rev-vdW-DF2 predicts that the band of the O-H stretch of OH bonded to Si (one mode per cell) at the reacting site before the step Si-O-H* + HfCl4 → Si-O-HfCl3* + HCl (earlier: SiCl4 binds at O-H and loses Cl as HCl, then H2O replaces the grafted group's Cl with OH, releasing HCl (three times)) on α-cristobalite SiO2(101) with 4.9 single silanols per nm² (1.6 nm² cell) (remark: not checked against measurements) has an IR intensity per cell from the dynamic dipole normal to the surface of 73 km/mol.
HSE06 ΔSCF on r2SCAN geometries gives a Ca atom occupying a Hf lattice site complexed with a Sn atom occupying a Hf lattice site (CaHf–SnHf) in monoclinic HfO2 (charge -2, atom: Sn with 6 O at 1.97 to 2.15 Å, part of the defect) (remark: such values missed their lab check, which had only other elements) a Sn 3d XPS chemical shift vs. Sn on the Hf site (q = 0) of -0.53 eV.
r2SCAN+rVV10 gives Zr_B defect in a freestanding h-BN monolayer (remark: depends on the cell's size; not checked against measurements) a ΔH_f (q = 0) from hcp Zr and α-B of 4.08 eV.
optB88-vdW on rev-vdW-DF2 geometries predicts that an ordered monolayer of the carboxylic acid C8H8O2 (R-COOH → RCOO* + ½ H2, R = benzyl) on clean Pt(111) (remark: not checked against measurements; a small difference, which magnifies errors) has a differential reaction energy per molecule from 3.75 to 4.28 molecules/nm² (negative = favorable) of 0.3 eV and a differential reaction energy per molecule from 4.28 to 5.00 molecules/nm² (negative = favorable) of 0.0 eV.